Relaxed structures from a DFT study of these cases:
- a Si dangling bond (backed by three C) with B in place of the Si near the interface of nitrided SiO2 on the polar faces of 4H-SiC
- a Si dangling bond (backed by three C) near the interface of nitrided SiO2 on the polar faces of 4H-SiC

They can include metastable forms and reference structures, such as a clean host or a free molecule. Learned potentials proposed many of the starting structures, and made any amorphous part.

A periodic cell (BC83H2N13O62Si121, charge +2), relaxed in r2SCAN:
282
Lattice="11.0972 0 0 -0.4268 11.089 0 -0.4669 -0.38 26.8402" pbc="T T T"
C 7.984 0.702 0.538
C 2.024 2.058 0.709
C 6.335 6.509 0.744
C 3.279 7.276 0.672
C 0.213 7.938 0.669
C 10.127 2.938 0.79
N 5.004 1.376 0.922
C 1.213 5.052 0.86
N 8.377 8.785 0.887
N 5.405 9.568 0.863
N 2.45 10.252 0.941
N 10.542 10.97 0.896
N 7.092 3.606 0.97
N 4.19 4.28 0.972
N 9.246 5.822 1.007
Si 7.105 10.012 1.238
Si 1.575 0.328 1.347
Si 9.724 1.137 1.293
Si 6.681 1.899 1.338
Si 3.753 2.583 1.35
Si 5.028 7.86 1.268
Si 1.994 8.563 1.324
Si 10.046 9.293 1.283
Si 0.761 3.325 1.415
Si 8.775 4.13 1.419
Si 5.838 4.77 1.427
Si 2.941 5.504 1.418
Si 8.05 7.076 1.395
Si 4.14 10.761 1.35
Si -0.16 6.24 1.456
C 1.579 0.375 3.246
C 9.685 1.13 3.207
C 6.71 1.853 3.238
C 4.991 7.768 3.187
C 1.995 8.491 3.22
C 10.129 9.233 3.204
C 7.129 10.025 3.178
C 4.143 10.731 3.245
C 3.712 2.588 3.255
C 0.745 3.33 3.289
C 8.83 4.084 3.293
C 5.854 4.824 3.299
C 2.88 5.559 3.291
C -0.121 6.283 3.312
C 7.977 7.053 3.275
Si 8.835 10.489 3.835
Si 6.276 0.141 3.87
Si 3.285 0.869 3.885
Si 0.297 1.604 3.878
Si 8.405 2.352 3.882
Si 5.424 3.086 3.892
Si 2.451 3.825 3.907
Si 10.545 4.557 3.915
Si 7.554 5.324 3.913
Si 4.58 6.059 3.897
Si 1.589 6.782 3.902
Si 9.689 7.535 3.898
Si 6.699 8.298 3.851
Si 3.71 9.009 3.858
Si 0.72 9.742 3.867
C 8.839 10.474 5.746
C 6.277 0.133 5.775
C 3.291 0.869 5.784
C 0.301 1.602 5.775
C 8.413 2.346 5.78
C 5.433 3.086 5.785
C 2.449 3.829 5.796
C 10.549 4.564 5.799
C 7.558 5.318 5.798
C 4.581 6.057 5.788
C 1.588 6.786 5.796
C 9.689 7.531 5.788
C 6.695 8.277 5.763
C 3.712 8.999 5.767
C 0.731 9.73 5.769
Si 1.585 0.366 6.395
Si 9.693 1.103 6.39
Si 6.71 1.852 6.412
Si 3.73 2.594 6.408
Si 0.739 3.329 6.406
Si 8.837 4.077 6.404
Si 5.855 4.815 6.415
Si 2.879 5.556 6.413
Si -0.125 6.295 6.409
Si 7.981 7.041 6.41
Si 4.997 7.775 6.41
Si 2.012 8.505 6.42
Si 10.121 9.25 6.405
Si 7.132 9.991 6.397
Si 4.145 10.723 6.407
C 1.585 0.363 8.279
C 9.689 1.101 8.274
C 6.707 1.858 8.306
C 3.732 2.601 8.29
C 0.735 3.336 8.291
C 8.827 4.087 8.282
C 5.848 4.816 8.306
C 2.878 5.561 8.296
C -0.135 6.306 8.29
C 7.982 7.042 8.304
C 4.994 7.774 8.303
C 2.009 8.508 8.322
C 10.123 9.258 8.3
C 7.128 9.991 8.292
C 4.139 10.725 8.305
Si -0.114 -0.11 8.938
Si 7.988 0.618 8.938
Si 5 1.36 8.943
Si 2.037 2.075 8.894
Si 10.095 2.833 8.874
Si 7.134 3.585 8.94
Si 1.169 5.092 8.9
Si 9.269 5.802 8.94
Si 6.276 6.538 8.938
Si 8.418 8.766 8.933
Si 5.424 9.49 8.94
Si 4.148 4.322 8.951
Si 3.297 7.275 8.963
Si 0.297 8.017 8.958
Si 2.434 10.231 8.959
C 10.081 2.837 10.724
C -0.109 -0.096 10.841
C 7.986 0.623 10.84
C 4.99 1.365 10.836
C 2.043 2.068 10.757
C 7.137 3.591 10.834
C 1.164 5.113 10.762
C 9.266 5.805 10.848
C 6.275 6.54 10.827
C 8.419 8.779 10.82
C 5.414 9.486 10.833
C 4.145 4.328 10.858
C 3.291 7.273 10.877
C 0.284 8.018 10.864
C 2.423 10.23 10.867
Si 0.723 3.343 11.169
Si 7.977 7.059 11.441
Si 1.585 0.398 11.52
Si 9.703 1.145 11.455
Si 6.695 1.869 11.46
Si 3.7 2.604 11.479
Si 8.857 4.069 11.461
Si 5.86 4.821 11.487
Si 2.845 5.546 11.512
Si -0.129 6.284 11.514
Si 5.003 7.759 11.498
Si 1.987 8.498 11.506
Si 10.118 9.284 11.485
Si 7.115 9.986 11.46
Si 4.136 10.728 11.474
C 0.734 3.329 12.893
C 9.706 1.154 13.345
C 6.689 1.849 13.322
C 7.892 7.156 13.32
C 3.69 2.611 13.38
C 8.887 4.067 13.375
C 5.906 4.819 13.391
C 2.843 5.524 13.444
C 5.126 7.77 13.448
C 2.001 8.479 13.381
C 10.122 9.314 13.386
C 7.076 9.858 13.366
C 4.136 10.71 13.357
C 1.592 0.415 13.498
C -0.152 6.265 13.459
B 6.696 8.264 13.54
Si 0.346 1.838 13.925
Si 2.212 3.747 13.92
Si -0.386 4.393 13.934
Si 7.631 5.381 13.933
Si 3.736 8.979 13.95
Si 6.254 0.105 13.973
Si 3.331 0.888 14.028
Si 8.395 2.362 13.952
Si 5.425 3.116 14.014
Si 9.619 7.62 13.977
Si 8.775 10.51 13.957
Si 4.598 5.987 14.079
Si 1.558 6.743 14.109
Si 0.73 9.74 14.091
C 0.727 3.303 15.219
O 7.937 5.498 15.537
O 3.637 0.965 15.644
O 8.384 2.185 15.584
O 3.509 8.918 15.563
O 8.527 10.726 15.579
N 6.295 0.395 15.704
O 4.579 5.682 15.706
N 9.473 7.813 15.684
N 5.382 3.098 15.763
N 0.747 9.426 15.824
N 1.635 6.798 15.874
Si 7.915 0.746 16.219
Si 5.057 1.459 16.317
H 0.712 3.276 16.307
Si 2.147 8.436 16.315
Si 8.976 6.348 16.45
O 10.35 5.465 16.676
Si -0.624 8.794 16.715
Si 5.026 4.495 16.757
Si 0.603 6.261 17.19
O 6.143 5.164 17.727
O 0.021 7.691 17.725
O 7.911 0.86 17.792
O 3.919 3.931 17.836
O 8.223 6.779 17.778
O 2.597 8.426 17.837
O 9.769 9.721 17.829
O 4.907 1.518 17.927
O 1.151 5.655 18.606
Si 6.875 6.347 18.553
O 5.947 7.667 18.704
O 0.283 0.667 18.848
Si 3.999 2.596 18.774
O 2.519 1.996 18.985
Si 10.015 10.484 19.235
Si 7.618 0.379 19.303
O 6.026 10.334 19.341
Si 2.468 8.858 19.38
O 2.074 10.425 19.378
Si 1.726 0.746 19.59
O 9.004 -0.246 19.807
Si 5.533 8.83 19.76
O 7.437 5.808 19.958
Si 0.683 6.372 20.033
O 3.944 8.774 20.017
O 10.144 6.213 20.123
O 1.428 7.832 20.096
O 7.411 1.733 20.154
O 4.64 2.824 20.227
O -0.371 9.805 20.562
Si 8.812 5.516 20.767
O 8.934 3.89 20.879
O 1.425 0.857 21.192
O 6.23 8.434 21.157
Si 7.927 2.706 21.356
O 1.203 5.64 21.388
Si 5.136 2.617 21.749
Si 0.213 10.661 21.836
O 6.557 3.378 21.929
O 5.428 1.067 22.151
O 8.586 6.14 22.234
O 7.585 10.425 22.168
O 8.665 1.831 22.508
Si 6.601 9.202 22.512
O 10.528 0.022 22.785
O 3.992 3.121 22.76
O 1.265 9.886 22.802
Si 8.975 0.319 23.001
Si 1.306 5.774 22.988
O 5.3 9.801 23.258
O 2.366 6.912 23.436
Si 5.272 0.232 23.527
Si 7.734 6.616 23.496
O 7.334 8.166 23.471
O 1.834 4.37 23.561
O 6.403 5.705 23.67
O -0.082 6.135 23.73
O 3.713 0.22 23.88
Si 3.19 3.658 24.04
Si 2.033 10.348 24.157
O 8.627 0.01 24.575
O 4.593 7.314 24.733
O 6.132 0.867 24.773
O 4.2 4.678 24.795
Si 5.301 5.854 24.826
O 8.642 6.54 24.819
Si 2.996 7.524 24.778
O 2.563 9.05 24.946
O 1.502 0.12 25.131
O 2.654 2.531 25.076
Si 10.132 6.048 25.075
O -0.055 2.156 25.202
O 8.261 2.374 25.348
Si 7.596 0.869 25.492
O 9.99 4.472 25.464
Si 1.423 1.647 25.664
Si 9.732 2.91 25.802
O 2.518 6.692 26.119
O -0.276 7.151 26.114
O 6.141 5.853 26.211
H 0.791 4.675 26.609

A periodic cell (BC83H2N13O62Si121, charge -2), relaxed in r2SCAN:
282
Lattice="11.0972 0 0 -0.4268 11.089 0 -0.4669 -0.38 26.8402" pbc="T T T"
C 7.987 0.702 0.546
C 2.029 2.06 0.714
C 3.288 7.289 0.698
C 0.211 7.948 0.69
C 10.131 2.94 0.799
C 6.34 6.516 0.758
N 5.006 1.379 0.921
C 1.216 5.058 0.864
N 8.377 8.786 0.884
N 5.406 9.566 0.864
N 2.45 10.25 0.938
N 10.544 10.971 0.893
N 7.097 3.609 0.968
N 4.194 4.286 0.968
N 9.252 5.824 1.003
Si 9.732 1.134 1.317
Si 5.03 7.854 1.292
Si 1.995 8.552 1.34
Si 10.048 9.289 1.303
Si 7.105 10.004 1.264
Si 1.576 0.324 1.369
Si 6.681 1.904 1.359
Si 3.76 2.59 1.37
Si 0.765 3.332 1.434
Si 8.778 4.136 1.439
Si 5.843 4.776 1.443
Si 2.945 5.515 1.434
Si 8.05 7.076 1.411
Si 4.14 10.759 1.368
Si -0.157 6.25 1.474
C 1.579 0.379 3.249
C 9.685 1.134 3.213
C 6.712 1.856 3.241
C 4.995 7.773 3.199
C 1.994 8.496 3.228
C 10.128 9.239 3.209
C 7.131 10.029 3.184
C 4.143 10.734 3.247
C 3.713 2.592 3.257
C 0.747 3.335 3.293
C 8.833 4.087 3.299
C 5.857 4.828 3.301
C 2.884 5.564 3.294
C -0.117 6.287 3.318
C 7.982 7.056 3.278
Si 6.279 0.14 3.885
Si 3.288 0.871 3.897
Si 0.302 1.605 3.893
Si 8.409 2.352 3.898
Si 5.428 3.087 3.905
Si 2.455 3.83 3.922
Si 10.549 4.562 3.933
Si 7.559 5.328 3.93
Si 4.584 6.063 3.914
Si 1.594 6.787 3.918
Si 9.692 7.538 3.914
Si 6.702 8.297 3.867
Si 3.712 9.006 3.872
Si 0.725 9.739 3.881
Si 8.839 10.488 3.854
C 6.278 0.137 5.777
C 3.29 0.875 5.782
C 0.302 1.608 5.778
C 8.414 2.35 5.784
C 5.434 3.09 5.785
C 2.45 3.836 5.799
C 10.551 4.569 5.804
C 7.56 5.322 5.801
C 4.583 6.062 5.792
C 1.591 6.791 5.8
C 9.692 7.537 5.79
C 6.698 8.281 5.765
C 3.714 9.004 5.77
C 0.733 9.736 5.77
C 8.84 10.48 5.752
Si 1.584 0.371 6.408
Si 9.691 1.109 6.406
Si 6.709 1.857 6.427
Si 3.73 2.6 6.421
Si 0.738 3.336 6.422
Si 8.835 4.084 6.42
Si 5.854 4.82 6.428
Si 2.88 5.565 6.431
Si -0.125 6.305 6.425
Si 7.982 7.049 6.428
Si 4.998 7.783 6.428
Si 2.014 8.513 6.435
Si 10.123 9.258 6.418
Si 7.131 9.997 6.415
Si 4.142 10.731 6.416
C 1.587 0.367 8.281
C 9.692 1.105 8.276
C 6.709 1.859 8.306
C 3.735 2.604 8.292
C 0.738 3.34 8.293
C 8.829 4.089 8.283
C 5.85 4.816 8.301
C 2.884 5.567 8.3
C -0.129 6.311 8.291
C 7.985 7.044 8.304
C 4.999 7.779 8.303
C 2.014 8.513 8.323
C 10.127 9.261 8.298
C 7.131 9.994 8.293
C 4.139 10.731 8.296
Si -0.116 -0.106 8.945
Si 5 1.364 8.949
Si 2.036 2.081 8.899
Si 10.093 2.839 8.884
Si 1.169 5.102 8.909
Si 8.418 8.772 8.947
Si 7.987 0.622 8.959
Si 7.133 3.59 8.95
Si 4.149 4.33 8.96
Si 9.269 5.808 8.958
Si 6.275 6.542 8.952
Si 3.304 7.285 8.993
Si 0.3 8.024 8.966
Si 5.421 9.501 8.952
Si 2.436 10.236 8.965
C 10.087 2.836 10.728
C -0.107 -0.095 10.844
C 7.987 0.61 10.835
C 4.993 1.371 10.839
C 2.046 2.072 10.756
C 7.141 3.587 10.839
C 1.174 5.113 10.764
C 9.267 5.812 10.839
C 6.281 6.51 10.811
C 8.442 8.783 10.809
C 5.395 9.516 10.813
C 4.149 4.33 10.861
C 3.322 7.286 10.879
C 0.295 8.022 10.869
C 2.425 10.234 10.871
Si 0.733 3.342 11.164
Si 9.692 1.133 11.445
Si 8.864 4.082 11.449
Si 1.589 0.394 11.509
Si 6.714 1.851 11.45
Si 3.709 2.605 11.472
Si 5.87 4.824 11.483
Si 2.868 5.569 11.501
Si -0.133 6.283 11.496
Si 7.928 7.106 11.484
Si 2.017 8.486 11.499
Si 10.118 9.277 11.479
Si 7.093 9.895 11.513
Si 4.147 10.725 11.466
Si 5.144 7.799 11.58
C 0.734 3.334 12.889
C 9.713 1.16 13.346
C 6.688 1.861 13.322
C 7.936 7.114 13.324
B 6.692 8.259 13.282
C 3.69 2.61 13.382
C 8.89 4.07 13.375
C 5.905 4.828 13.399
C 2.841 5.52 13.442
C 1.994 8.487 13.391
C 10.113 9.312 13.39
C 7.092 9.922 13.373
C 4.141 10.709 13.36
C 1.594 0.418 13.501
C -0.144 6.267 13.455
C 5.069 7.748 13.48
Si 6.282 0.1 13.947
Si 0.349 1.837 13.905
Si 8.402 2.361 13.928
Si 2.22 3.749 13.896
Si -0.383 4.396 13.904
Si 7.645 5.389 13.926
Si 3.747 8.962 13.948
Si 8.761 10.516 13.946
Si 3.342 0.88 14.01
Si 5.433 3.121 13.986
Si 9.61 7.598 13.954
Si 4.593 6.015 14.063
Si 1.567 6.742 14.075
Si 0.72 9.74 14.067
C 0.733 3.307 15.204
O 3.637 0.968 15.645
O 8.387 2.186 15.576
O 7.912 5.462 15.565
O 3.488 8.978 15.579
O 8.577 10.726 15.605
N 6.304 0.387 15.71
O 4.572 5.677 15.716
N 9.48 7.796 15.687
N 5.384 3.091 15.761
N 0.728 9.443 15.833
N 1.626 6.811 15.871
Si 7.929 0.739 16.182
Si 5.067 1.449 16.288
H 0.717 3.284 16.294
Si 2.131 8.456 16.284
Si 8.963 6.335 16.424
Si 5.02 4.485 16.725
O 10.339 5.461 16.713
Si -0.634 8.786 16.698
Si 0.595 6.276 17.166
O 0.016 7.697 17.741
O 7.933 0.863 17.774
O 3.915 3.927 17.835
O 6.119 5.142 17.752
O 8.222 6.764 17.777
O 2.576 8.436 17.828
O 4.907 1.504 17.918
O 9.754 9.694 17.852
Si 6.87 6.334 18.526
O 1.147 5.667 18.604
Si 4.001 2.585 18.741
O 5.947 7.662 18.701
O 0.278 0.661 18.848
O 2.515 1.995 18.985
Si 10.004 10.478 19.226
Si 7.624 0.385 19.266
O 6.036 10.332 19.334
Si 2.462 8.859 19.357
O 2.072 10.429 19.405
Si 1.72 0.748 19.581
Si 5.531 8.831 19.738
O 9.004 -0.223 19.817
O 7.421 5.816 19.957
Si 0.673 6.388 20.011
O 3.942 8.781 20
O 7.396 1.731 20.138
O 10.132 6.224 20.127
O 1.429 7.844 20.108
O 4.625 2.801 20.217
O -0.385 9.814 20.573
Si 8.797 5.521 20.75
O 8.922 3.889 20.862
O 6.214 8.442 21.149
O 1.409 0.875 21.186
Si 7.913 2.704 21.334
O 1.18 5.658 21.381
Si 5.125 2.608 21.732
Si 0.205 10.678 21.833
O 6.545 3.377 21.91
O 5.436 1.066 22.152
O 8.574 6.123 22.228
O 7.593 10.414 22.167
O 8.647 1.829 22.491
Si 6.598 9.197 22.505
O 3.983 3.11 22.748
O 10.522 0.041 22.787
O 1.26 9.908 22.797
Si 8.964 0.324 23.003
Si 1.285 5.783 22.983
O 5.309 9.807 23.26
O 2.336 6.923 23.438
Si 5.281 0.238 23.535
O 1.831 4.373 23.529
Si 7.728 6.599 23.495
O 7.329 8.152 23.453
O 6.396 5.693 23.666
O -0.103 6.122 23.73
O 3.719 0.227 23.867
Si 3.179 3.659 24.028
Si 2.035 10.359 24.155
O 8.614 0.008 24.57
O 4.585 7.314 24.665
O 6.14 0.872 24.774
O 4.193 4.679 24.768
Si 5.291 5.86 24.826
O 8.634 6.531 24.811
Si 2.988 7.521 24.784
O 2.574 9.058 24.921
O 1.504 0.133 25.12
O 2.639 2.533 25.056
Si 10.126 6.047 25.098
O -0.056 2.156 25.206
O 8.271 2.364 25.343
Si 7.599 0.864 25.521
O 9.98 4.463 25.451
Si 1.421 1.652 25.686
Si 9.733 2.907 25.827
O 2.536 6.701 26.114
O -0.286 7.144 26.114
O 6.12 5.871 26.202
H 0.794 4.684 26.614

A periodic cell (BC83H2N13O62Si121), relaxed in HSE06:
282
Lattice="11.0972 0 0 -0.4268 11.089 0 -0.4669 -0.38 26.8402" pbc="T T T"
C 7.992 0.699 0.561
C 2.034 2.06 0.731
C 3.29 7.29 0.706
C 0.206 7.943 0.695
C 10.132 2.938 0.821
C 6.338 6.516 0.767
C 1.216 5.058 0.887
N 8.376 8.785 0.912
N 5.408 9.565 0.894
N 10.547 10.968 0.921
N 5.009 1.376 0.95
N 7.098 3.607 0.996
N 4.197 4.283 0.998
N 9.25 5.822 1.032
N 2.452 10.248 0.965
Si 9.733 1.132 1.329
Si 5.028 7.853 1.306
Si 1.993 8.548 1.349
Si 10.048 9.286 1.316
Si 7.106 10.006 1.276
Si 1.58 0.323 1.379
Si 6.685 1.901 1.371
Si 3.763 2.588 1.386
Si 0.768 3.33 1.446
Si 2.948 5.516 1.445
Si 8.048 7.075 1.423
Si 4.141 10.757 1.386
Si 8.778 4.134 1.454
Si 5.845 4.776 1.457
Si -0.159 6.247 1.487
C 9.686 1.132 3.23
C 4.994 7.772 3.216
C 1.993 8.495 3.244
C 10.128 9.237 3.226
C 7.131 10.028 3.202
C 1.58 0.378 3.266
C 6.713 1.854 3.259
C 3.715 2.59 3.278
C 0.749 3.332 3.311
C 8.834 4.086 3.318
C 5.858 4.827 3.32
C 2.884 5.564 3.311
C -0.118 6.286 3.336
C 7.98 7.055 3.295
C 4.143 10.732 3.269
Si 6.278 0.139 3.892
Si 3.288 0.869 3.906
Si 0.302 1.603 3.9
Si 8.409 2.351 3.905
Si 5.429 3.087 3.912
Si 2.456 3.829 3.928
Si 10.549 4.559 3.937
Si 7.559 5.327 3.936
Si 4.585 6.062 3.92
Si 1.592 6.786 3.923
Si 9.691 7.537 3.918
Si 6.7 8.297 3.873
Si 3.71 9.004 3.877
Si 0.724 9.737 3.886
Si 8.841 10.485 3.859
C 6.277 0.136 5.79
C 3.291 0.873 5.796
C 0.301 1.606 5.79
C 8.414 2.349 5.795
C 5.434 3.091 5.799
C 2.449 3.834 5.809
C 10.55 4.568 5.814
C 7.559 5.323 5.813
C 4.582 6.061 5.804
C 1.589 6.79 5.81
C 9.69 7.536 5.802
C 6.696 8.281 5.778
C 3.712 9.002 5.782
C 0.73 9.735 5.782
C 8.839 10.479 5.762
Si 1.583 0.369 6.404
Si 9.691 1.108 6.401
Si 6.708 1.857 6.423
Si 3.729 2.599 6.418
Si 0.737 3.334 6.418
Si 8.834 4.083 6.415
Si 5.853 4.821 6.427
Si 2.877 5.563 6.424
Si -0.127 6.303 6.418
Si 7.98 7.049 6.421
Si 4.996 7.783 6.421
Si 2.01 8.512 6.429
Si 10.121 9.257 6.415
Si 7.131 9.998 6.409
Si 4.142 10.728 6.416
C 1.585 0.365 8.283
C 9.689 1.103 8.28
C 6.708 1.859 8.312
C 3.734 2.603 8.294
C 0.736 3.338 8.298
C 8.827 4.09 8.287
C 5.848 4.818 8.312
C 2.879 5.564 8.302
C -0.134 6.309 8.295
C 7.982 7.045 8.311
C 4.995 7.777 8.309
C 2.01 8.51 8.327
C 10.123 9.261 8.307
C 7.129 9.993 8.299
C 4.139 10.727 8.31
Si -0.115 -0.104 8.936
Si 7.987 0.624 8.938
Si 4.997 1.365 8.941
Si 2.035 2.079 8.89
Si 10.092 2.838 8.872
Si 7.131 3.59 8.939
Si 1.165 5.098 8.897
Si 9.266 5.807 8.938
Si 6.273 6.544 8.937
Si 8.416 8.773 8.932
Si 5.421 9.496 8.938
Si 4.144 4.326 8.951
Si 3.294 7.28 8.962
Si 0.295 8.022 8.955
Si 2.431 10.236 8.956
C 2.044 2.07 10.749
C 10.081 2.837 10.72
C -0.108 -0.094 10.838
C 7.987 0.624 10.839
C 4.991 1.365 10.833
C 7.137 3.592 10.832
C 1.165 5.115 10.758
C 9.266 5.806 10.845
C 6.277 6.54 10.825
C 8.42 8.78 10.818
C 5.414 9.486 10.831
C 4.145 4.329 10.856
C 3.292 7.273 10.874
C 0.285 8.02 10.862
C 2.424 10.23 10.864
Si 0.73 3.339 11.147
Si 9.707 1.143 11.44
Si 6.698 1.865 11.444
Si 8.861 4.066 11.445
Si 7.981 7.058 11.426
Si 7.118 9.983 11.445
Si 1.589 0.397 11.502
Si 3.703 2.601 11.462
Si 5.864 4.818 11.472
Si 2.849 5.544 11.498
Si -0.125 6.283 11.497
Si 5.007 7.758 11.484
Si 1.993 8.497 11.49
Si 10.122 9.283 11.47
Si 4.14 10.725 11.458
C 0.728 3.337 12.871
C 9.706 1.159 13.333
C 6.686 1.85 13.31
C 7.889 7.161 13.31
C 4.132 10.711 13.345
C 3.685 2.614 13.368
C 8.885 4.072 13.361
C 5.904 4.819 13.381
C 2.839 5.524 13.432
C -0.158 6.269 13.447
C 5.125 7.77 13.438
C 2 8.481 13.371
C 10.121 9.318 13.374
C 7.073 9.859 13.355
C 1.589 0.42 13.486
B 6.698 8.262 13.52
Si 6.255 0.103 13.942
Si 0.348 1.84 13.891
Si 8.396 2.361 13.923
Si 2.212 3.746 13.886
Si -0.386 4.392 13.898
Si 7.633 5.381 13.907
Si 9.623 7.619 13.95
Si 3.741 8.976 13.925
Si 8.773 10.511 13.93
Si 3.332 0.889 13.998
Si 5.423 3.113 13.984
Si 4.599 5.987 14.051
Si 1.558 6.74 14.079
Si 0.733 9.742 14.059
C 0.727 3.304 15.182
O 7.945 5.503 15.516
O 3.51 8.909 15.544
O 3.637 0.967 15.62
O 8.38 2.187 15.561
O 8.521 10.727 15.559
N 6.292 0.397 15.681
N 5.377 3.098 15.744
O 4.579 5.679 15.689
N 9.484 7.814 15.666
N 0.751 9.427 15.8
N 1.627 6.796 15.858
Si 7.911 0.75 16.179
Si 5.054 1.46 16.28
H 0.712 3.275 16.27
Si 2.141 8.433 16.274
Si 8.979 6.354 16.422
Si 5.025 4.492 16.726
O 10.345 5.468 16.681
Si -0.61 8.793 16.684
Si 0.599 6.269 17.169
O 6.136 5.167 17.709
O 8.213 6.787 17.747
O 0.02 7.695 17.711
O 7.91 0.862 17.758
O 3.935 3.931 17.831
O 2.582 8.437 17.805
O 9.808 9.73 17.812
O 4.901 1.514 17.896
Si 6.876 6.346 18.523
O 1.141 5.665 18.598
Si 4 2.585 18.744
O 5.947 7.662 18.701
O 0.266 0.692 18.85
O 2.515 1.994 18.951
Si 10.017 10.491 19.216
Si 7.617 0.37 19.256
Si 2.454 8.864 19.34
O 6.02 10.332 19.301
O 2.051 10.428 19.357
Si 1.719 0.755 19.568
Si 5.522 8.837 19.733
O 8.99 -0.274 19.764
O 7.443 5.809 19.929
Si 0.675 6.383 20.018
O 3.932 8.786 19.974
O 7.414 1.711 20.128
O 10.138 6.208 20.121
O 1.419 7.844 20.071
O 4.617 2.778 20.217
O -0.375 9.841 20.563
Si 8.805 5.502 20.746
O 8.922 3.874 20.839
O 6.201 8.468 21.142
O 1.436 0.879 21.171
Si 7.914 2.695 21.323
O 1.188 5.679 21.391
Si 5.126 2.605 21.736
Si 0.215 10.7 21.83
O 6.544 3.377 21.876
O 5.443 1.072 22.172
O 8.57 6.091 22.223
O 7.626 10.406 22.16
O 8.634 1.831 22.491
Si 6.618 9.203 22.5
O 10.532 0.078 22.772
O 3.995 3.117 22.752
O 1.26 9.932 22.803
Si 8.973 0.331 23.001
Si 1.293 5.78 22.995
O 5.345 9.818 23.273
O 7.348 8.139 23.422
O 1.843 4.367 23.516
Si 7.736 6.589 23.49
O 2.339 6.916 23.46
Si 5.295 0.238 23.55
O 6.403 5.695 23.689
O -0.089 6.108 23.754
O 3.736 0.212 23.885
Si 3.189 3.662 24.029
Si 2.038 10.364 24.163
O 8.621 0.017 24.567
O 4.584 7.316 24.684
O 6.147 0.871 24.795
O 4.195 4.683 24.776
Si 5.291 5.864 24.837
O 8.646 6.533 24.804
Si 2.99 7.524 24.798
O 2.557 9.055 24.928
O 1.519 0.143 25.135
O 2.646 2.546 25.068
Si 10.129 6.047 25.11
O -0.045 2.169 25.234
O 8.282 2.362 25.369
Si 7.609 0.864 25.523
O 9.98 4.471 25.491
Si 1.433 1.661 25.693
Si 9.741 2.912 25.845
O 2.547 6.718 26.142
O -0.296 7.138 26.143
O 6.101 5.873 26.227
H 0.789 4.683 26.638
